We ran GW (G0W0 from r2SCAN) on CrGeF6 (P-1, #2) (in the unit cell of CuGeF6) and found that its calculated band gap is 3.61 eV.
We ran HSE06 on 4H-SiC (+2.4% axial strain in the [11-20] direction) and found that its calculated band gap is 2.94 eV. When unstrained SiC (4H, P63mc) is measured, the band gap is 3.1 eV (298 K).